Simulation summary

Calculations on a Zn atom (neighbours O at 1.90, 1.96, 2.02 and 2.14 Å; nearest metal In at 2.82 Å; 1.96 Å from the defect) at an O vacancy (charge +2; the missing O was bonded to 1 In and 3 Zn; nearest metals Zn at 2.0 Å, In at 2.2 Å, Zn at 2.4 Å, Zn at 2.7 Å and Zn at 3.3 Å) in InGaZnO4 in the amorphous phase with r²SCAN ΔSCF (remark: not checked against measurements; a learned potential made the glass; includes a lasting rearrangement of the glass; without the cell's charged background, about 0.2 eV higher per unit of positive charge) yield a Zn 2p chemical shift in binding energy, referenced to the average of all Zn sites in the defect-free film of 0.35 eV.